Computed values

Si at a Σ = 11 (113)[1-10] symmetric tilt GB in body-centred cubic Mo, solute concentration at the boundary of 1 atom/0.99 nm² by GGA-PBEsol (remark: only its sign in r2SCAN was checked against measurements) => solute-induced change in the work of separation per solute atom in the Rice-Wang model, lowest-energy site on either fracture surface (negative = embrittling) -0.26 eV
C at the Σ13 (31-40)[0001] symmetric tilt grain boundary in hcp Ru, one solute atom per 0.83 nm² by r²SCAN (remark: only its sign was checked against measurements; the host has moments that may be an artifact) => solute-induced change in the work of separation per solute atom in the Rice-Wang model, lowest-energy site on either fracture surface (negative = embrittling) -0.40 eV, areal change in separation energy caused by the solute, for the most favorable site on either fracture surface -0.08 J m⁻²
fcc Cu Σ5 (001) twist grain boundary containing Si, solute concentration at the boundary of 1 atom/0.64 nm² by RPBE (remark: only its sign in r2SCAN was checked against measurements) => solute-induced change in the work of separation per solute atom in the Rice-Wang model, lowest-energy site on either fracture surface (negative = embrittling) -0.04 eV
interstitial N at the coincidence interface of Al3Sc(111) with Ru(0001), one solute atom per 0.87 nm², matched at 3:13 surface cells, rotated by 16.1°, Ru strained by 2.7% and 2.7% by GGA-PBEsol (remark: the same calculation in r2SCAN missed its lab check; an idealized interface, with no sites tried inside the Ru; the conductor would break within itself first) => Rice-Wang strengthening energy per solute atom (positive = strengthening, negative = embrittling), solute remaining on the Ru surface -0.23 eV